First-principles data

| Crystal | Symmetry | Method | E_form [eV atom⁻¹] |
|---|---|---|---|
| Li₂GeTe₂ | P-3m1 | r²SCAN+rVV10 | -0.64 |
| Cu3Au-type TiPt₃ | - | r²SCAN | -0.92 |